First-principles data

## first transition state in the aqueous cleavage of the Ge-F bond of Ge(OH)3-F by HF, 3 further explicit waters, etchant at 1 mol/L, associative path; at this point: Ge-F forms and H transfer
ωB97M-V/SMD//B3LYP-D4 results
Ge-F Wiberg bond order (bond to the leaving group): 0.58
intrinsic atomic orbital charge on the central Ge: 1.82 e
intrinsic atomic orbital charge on the leaving F: -0.60 e
Ge-F Wiberg bond order (forming bond): 0.15